DFT results

When oxygen vacancy near the interface of (0001)-oriented GaN with Al2O3 (0.8 Å into the amorphous Al2O3 from interface 1, the Ga face, (0001), of GaN against Al2O3, at a site bonded to 2 Al + 1 Ga, Fermi level at the VBM of GaN, against O2 molecules) is calculated with DFT-r2SCAN (remark: one site in one model; not checked against measurements), the formation energy of the defect with charge q = +1 is 4.07 eV and the formation energy of the defect with charge q = 0 is 5.36 eV.

When CH3CCHC adsorbed on the (010) surface of NiSi with mixed Ni/Si termination (lattice parameters b < a < c) is calculated with optB88-vdW//rev-vdW-DF2 (remark: the same calculation in rev-vdW-DF2 missed its lab check), the formation energy referenced to gas-phase CH4 and H2 is 3.53 eV.

When Rh(CH2CHCH2)2(CH2CCH2) on Si-terminated RhSi(011) (MnP prototype, axes b < a < c) is calculated with RPBE//rev-vdW-DF2 (remark: the same calculation in rev-vdW-DF2 missed its lab check), the formation energy w.r.t. Rh(s) + CH4(g) + H2(g) is 11.26 eV.

When Cl on O's site in amorphous Ga-Zn oxide (Ga:Zn = 2:1) (at an O site originally bonded to Ga at 1.84 Å, Ga at 1.86 Å, Ga at 1.87 Å, Fermi level at the conduction band minimum, against ½Cl2 and ½O2) is calculated with HSE06 (relaxed in HSE06) (remark: a learned potential made the glass; not checked against measurements; one site in one model; the ion has left its site, so it's more like an interstitial near a neutral vacancy), the formation energy at charge -1 is 2.53 eV.

When P2 on Mo(321) is calculated with rev-vdW-DF2 (remark: this method missed its lab check; some starts fell apart, so it may be short-lived), the formation energy referenced to gas-phase PH3 and H2 is -3.82 eV.

When near-interface oxygen vacancy in a-Al2O3/a-InGaZnO4 (at a depth of 2.0 Å in amorphous Al2O3 from interface 2, 2-fold coordinated by Al, EF = E_VBM of a-InGaZnO4, relative to molecular O2) is calculated with HISS (remark: one site in one model; not checked against measurements), the formation energy of the defect with charge q = +1 is 2.76 eV and the formation energy of the defect with charge q = 0 is 6.32 eV.

When SiN adsorbed on the Al/Ir-terminated IrAl(110) surface is calculated with r2SCAN+rVV10//rev-vdW-DF2 (remark: the same calculation in rev-vdW-DF2 missed its lab check), the formation energy (gas-phase references: NH3, SiH4, H2) is -0.06 eV.

When CH3NHC on Ru(0001) is calculated with RPBE//rev-vdW-DF2 (remark: the same calculation in rev-vdW-DF2 missed its lab check), the formation energy (gas-phase references: CH4, NH3, H2) is 2.31 eV.

When Ti(CH3NCH2)(N(CH3)2)Cl2 adsorbed on Si/Ti-terminated C54-TiSi2(131) (axes a < b < c) is calculated with rev-vdW-DF2 (remark: this method missed its lab check), the formation energy w.r.t. Ti(s) + CH4(g) + NH3(g) + HCl(g) + H2(g) is -3.13 eV.

We ran DFT-HSE06 on F interstitial in amorphous InGaZnO4 (cooling rate 270 K/ps) (fluoride site at q = -1, bond lengths F–Zn 2.09 Å, F–In 2.17 and 2.23 Å, Fermi level at the CBM, relative to ½F2) (remark: a learned potential made the glass; not checked against measurements; one site in one model; includes a lasting rearrangement of the glass) and found that its formation energy at charge -1 is -3.62 eV.

When further Si atom added to Rh(111) with an existing Si coverage of 9.9 atoms nm⁻² (cell cross-section 1.01 nm^2) is calculated with r2SCAN+rVV10//rev-vdW-DF2 (remark: the same calculation in rev-vdW-DF2 missed its lab check on clean surfaces; the slab's lower magnetic state isn't used), the formation energy referenced to gas-phase SiH4 and H2 is -0.59 eV and the change in E_ads with respect to the pristine surface (positive = less strongly bound) is 0.95 eV.

We ran r2SCAN+rVV10//rev-vdW-DF2 on Al(CH2CHCH2) adsorbed on Al/Ni-terminated NiAl(110) (remark: the same calculation in rev-vdW-DF2 missed its lab check) and found that its formation energy w.r.t. Al(s) + CH4(g) + H2(g) is 2.55 eV.

We ran DFT-HSE06 on near-interface oxygen vacancy in a-Al2O3/a-InGaZn4O7 (at a depth of 3.9 Å in amorphous Al2O3 from interface 2, 4-fold coordinated by Al, EF = E_VBM of a-InGaZn4O7, relative to molecular O2) (remark: one site in one model; a nearby site is lower; a lower state of another sort isn't counted; a lower structure may be missing; not checked against measurements) and found that its formation energy of the defect with charge q = +2 is -1.41 eV.

When an interstitial H2O (molecular or as 2 OH) in a-In-Ga-Zn-O with In:Ga:Zn = 1:4:1 (at a site beside a void where it rests at charge 0 as a whole molecule, with O bonded to In at 2.24 Å, Fermi level at the conduction band minimum, against water vapour) is calculated with DFT-r2SCAN (remark: a learned potential made the glass; not checked against measurements, and a related check on crystals missed; without dispersion; one site in one model), the formation energy at charge 0 is -0.57 eV.

When O vacancy close to the Si(001)/HfO2 interface (3.8 Å into the amorphous HfO2 from interface 1, the upper (001) face of Si against HfO2, at a site bonded to 4 Hf, Fermi level at the VBM of Si, against O2 molecules) is calculated with HISS (remark: one site in one model; not converged with the cell's size; a lower structure may be missing; not checked against measurements), the formation energy of the defect with charge q = +2 is 2.03 eV.

We ran r2SCAN+rVV10//rev-vdW-DF2 on CH on the Co/Si-terminated CoSi(100) surface at an initial Si adatom coverage of 12.8 nm⁻² (cell cross-section 1.17 nm^2) (remark: the same calculation in rev-vdW-DF2 missed its lab check on clean surfaces; the slab's lower magnetic state isn't used) and found that its formation energy referenced to gas-phase CH4 and H2 is 1.68 eV and its change in E_ads with respect to the pristine surface (positive = less strongly bound) is 0.44 eV.

When N on O's site in amorphous In-Zn oxide (In:Zn = 5:1) (at an O site originally bonded to In at 2.09 Å, In at 2.10 Å, In at 2.16 Å, Fermi level at the conduction band minimum, against ½N2 and ½O2) is calculated with DFT-HSE06 (remark: a learned potential made the glass; not checked against measurements, and a related check on crystals missed; a single hole may be bound too weakly; one site in one model; may include the glass's own relaxation), the formation energy at charge 0 is 5.02 eV.

We ran DFT-r2SCAN on O vacancy close to the Ge(001)/GeO2 interface (0.8 Å into the Ge from interface 2, at a site bonded to 2 Ge, Fermi level at the VBM of Ge, against O2 molecules) (remark: one site in one model; not converged with the cell's size; not checked against measurements) and found that its formation energy of the defect with charge q = -1 is 3.70 eV and its formation energy of the defect with charge q = -2 is 4.27 eV.

When the Cl dopant at the O site of amorphous In-Ga-O with cation ratio In:Ga = 1:5 (O site with original O–Ga bond lengths of 1.89, 1.93, 2.06 and 2.28 Å, EF at the CBM, referenced to ½Cl2 and ½O2) is calculated with DD-PBE0 (remark: a learned potential made the glass; not checked against measurements; one site in one model; includes a lasting rearrangement of the glass; a lower form of another sort isn't counted), the formation energy at charge +1 is 2.42 eV.

When CH3CHC on Pt(111) is calculated with optB88-vdW//rev-vdW-DF2 (remark: the same calculation in rev-vdW-DF2 missed its lab check), the formation energy referenced to gas-phase CH4 and H2 is 2.04 eV.

We ran rev-vdW-DF2 on NbCl2 adsorbed on Si-terminated NbSi2(10-12) (remark: this method missed its lab check; the surface itself rearranges) and found that its formation energy w.r.t. Nb(s) + HCl(g) + H2(g) is -3.26 eV.

When Zn(N(CH3)2) adsorbed on W(110) is calculated with optB88-vdW//rev-vdW-DF2 (remark: the same calculation in rev-vdW-DF2 missed its lab check), the E_f (vs. Zn(s), CH4(g), NH3(g), H2(g)) is 0.50 eV.

We ran DD-PBE0 on an interstitial N2 molecule in amorphous In-Ga-Zn oxide (In:Ga:Zn = 2:1:3) (at a site beside a void where it rests at charge 0 as an N2 molecule, with N bonded to Zn at 2.24 Å, Zn at 2.46 Å, and N bonded to no metal, Fermi level at the conduction band minimum, against N2 gas) (remark: a learned potential made the glass; not checked against measurements; without dispersion; one site in one model) and found that its formation energy at charge 0 is 1.94 eV.

We ran RPBE//rev-vdW-DF2 on chain-C6 adsorbed on Si-terminated PtSi(011) (axes b < a < c) (chain-C6: a chain of bare carbon atoms) (remark: the same calculation in rev-vdW-DF2 missed its lab check) and found that its formation energy referenced to gas-phase CH4 and H2 is 12.95 eV.